Calculations on He bound to the Ti vacancy in Ti₂AlC (P6₃/mmc, #194) with PBEsol on rescaled r2SCAN geometries (remark: not checked against measurements; the lone vacancy reconstructs, with one Al atom moved from its own site to a site of Ti) yield a log10 of the vacancy-to-host-atom ratio at which half of the helium is trapped at 100 °C of -25.4, a log10 of the vacancy-to-host-atom ratio at which half of the helium is trapped at 400 °C of -14.4 and a log10 of the vacancy-to-host-atom ratio at which half of the helium is trapped at 800 °C of -9.2.